{"formula": "MnFe2As", "sg": "Fm-3m, #225", "xc": "r²SCAN", "density [g/cm³]": 8.58, "energy above competing phases [meV/atom]": 316, "cohesive energy [eV/atom]": 3.76, "states at Fermi level [per eV per atom]": 0.54}
{"formula": "Li7BaZn", "sg": "P4/mmm, #123", "xc": "r²SCAN", "magnetic moment [μB/atom]": 0.0}
{"formula": "CaYPtZn", "sg": "F-43m, #216", "case": "wavelength: 633, thickness: 10", "xc": "PBEsol, for the best-conducting or the mean polarisation", "energy of the lowest plasmon for the best-conducting or the mean polarisation [eV]": 11.54}
{"formula": "PSBr", "sg": "P21/c, #14", "xc": "r²SCAN+D4", "formation energy [eV/atom]": -0.3}